Simulation summary

- monoclinic (P21/c) ZrO2 with Mg on 6.25% of the cation sites and Mo on 6.25% of the cation sites, stress-free, one quasi-random Zr28Mg2Mo2O64 cell: r2SCAN+rVV10 (remark: not checked against measurements) bulk modulus (Voigt–Reuss–Hill average) 156 GPa, Hill-averaged shear modulus 85 GPa
- first transition state in the aqueous cleavage of the B-O bond of BF2-OSi(OH)3 (a cluster model of borosilicate glass) by H3PO4 with H3O⁺, 3 further explicit waters, etchant at 1 mol/L, its parts already together, associative path; at this point: B-O forms and H transfer: B3LYP-D4/C-PCM distance between the central B and the leaving O 1.366 Å, absolute value of the imaginary frequency 200 cm^-1, length of the forming B–O bond 1.970 Å, forming bond–leaving group bond angle 103 degrees
- amorphous In-Ga-Zn oxide (In:Ga:Zn = 2:1:3), Ga atom (neighbours O at 1.82, 1.86 and 1.90 Å; H at 1.55 Å; nearest metal Zn at 3.04 Å; 1.55 Å from the defect) at an O vacancy with one H 2.2 Å away (charge -1; as H on metal; the missing O was bonded to 1 Ga and 2 Zn; the metals nearest to the vacant site are In at 1.6 Å, In at 1.8 Å, Ga at 2.5 Å, Zn at 2.6 Å and Zn at 3.2 Å): r²SCAN (remark: not checked against measurements; a learned potential made the glass; the structure isn't a minimum in HSE06; metals trap two of the electrons, and in HSE06 such forms are almost never as stable as charge +1; includes a lasting rearrangement of the glass; without the cell's charged background, about 0.2 eV higher per unit of positive charge; with the core hole its sign may differ) Ga 1s binding energy shift without final-state effects, relative to the Ga average in the defect-free film 0.04 eV, defect-induced initial-state shift in the Ga 1s binding energy of the same atom 0.20 eV
- hydroxylated α-Al2O3(0001) with a bridging OH density of 15.3 nm⁻², band of the antisymmetric Hf-O stretch of O bonded to two Al and Hf (mixed with the skeletal bend at Al bonded to six O; one mode per cell) at the reacting site before the step O-H* + (O)2HfCl2* → (O)3HfCl* + HCl (earlier: HfCl4 binds at O-H and loses Cl as HCl, then the grafted group loses Cl as HCl to another O-H), 1.4 nm² cell: GGA-PBEsol (remark: such values missed their lab check in r2SCAN+rVV10; less sure, as it couples to atoms that were held) wave number (harmonic) 751 cm^-1